We ran r²SCAN on the (11-20) surface of Mo2WTaC4 in P3m1 (slab thickness = 5.8 Å) and found that its mean distance to the closest neighbouring atom is 2.082 Å, its vertical distance between the film's topmost and bottommost nuclei is 4.391 Å and its min. internuclear distance is 2.010 Å. We ran r²SCAN on the (100) surface of ZnMgO2 in Pmma (slab thickness = 19.1 Å) and found that its electron affinity χ is 2.28 eV. We ran PBEsol+DMFT on AgV4Te8 in I-4m2 and found that its largest screened d-shell local moment in the paramagnetic phase is 1.410 μ_B and its max. instantaneous d moment is 2.296 μ_B. When a neutral O vacancy (site 2 of 8) in CdZnGeO4 in Cm (28-atom cell, from the pure elements) is calculated with GGA-PBEsol (remark: doubtful: the cell isn't fully relaxed), the E_f is 3.09 eV.